Within r2SCAN+rVV10, Be [#194] (under 8 GPa pressure) is found to have a resistivity times mean free path, ρλ (along c) of 25.07 10⁻¹⁶ Ω m². GeSi2N4 [#11] ((001)-plane biaxial strain: +1.6%) was studied in DFT-PBE, where its hole mass (harmonic mean over directions) equals 1.118 m_e and its mean in-plane stress, positive in tension equals 6.207 GPa. Within DFT-PBE, B2 TiRu ((111)-plane biaxial strain: +2.4%) is found to have a lowest optical phonon at the zone centre (negative if imaginary) of 197.1 cm⁻¹. Within HSE06@PBE, MoO2Br2 [#9] (applied [001]–[010] shear of +1.5%) is found to have a calculated smallest direct gap of 2.313 eV. Within DFT-PBEsol, IrCu [#166] is found to have a density of states within about 0.2 eV of the Fermi level of 1.157 states/eV per atom, a mean Fermi velocity of 3.725 10⁵ m/s and an energy relative to the P-1 structure of -370.9 meV/atom. AuGaTe2 [P3m1] was studied in optB88-vdW, where its volume equals 32.7 Å³ per atom. WTaFe2 [#225] was studied in DFT-PBEsol, where its net moment equals 0.67 μB per atom. Within DFT-r2SCAN, SrBiSi2 [#123] (under 0.5 GPa pressure) is found to have a volume of 24.3 Å³ per atom.